Simulation summary

formula	system	functional	mean separation of the defect's carbon atom from 3 neighbouring oxygen atoms [Å]	mean separation of the defect's fluorine atom from 2 neighbouring aluminum atoms [Å]	total spin magnetic moment [Bohr magnetons]
sapphire (aluminium oxide)	C–F complex (C<sub>Al</sub>–F<sub>O</sub>), q = +3, point group C1	r2SCAN meta-GGA	1.298	1.864	1